Simulation summary

YAg$_{3}$Ga (space group Pmmn, No. 59) by r²SCAN → spectral extent of optical hyperbolicity 0.00 eV, average interband dielectric loss factor ε″ over the 800–2500 nm band 38
Cu$_{11}$Ga$_{3}$ (space group Amm2, No. 38) by r²SCAN → spectral extent of optical hyperbolicity 0.00 eV, average interband dielectric loss factor ε″ over the 800–2500 nm band 32